Calculated properties

Within PBEsol on HSE06 geometries, a substitutional Sn impurity at the As site (Sn_As) in zinc-blende GaAs (No. 216) (charge 0, spin 1/2, about C1 symmetry, nucleus: As with 4 Ga at 2.45 to 2.48 Å, 3.98 Å from the atom with the most spin) (remark: probably depends on the cell's size; sensitive to the k-mesh; rough, as it's sensitive to the k-mesh; the sign means little, as η is near 1) is found to have a quadrupole coupling eQVzz/h of ⁷⁵As of -5.40 MHz.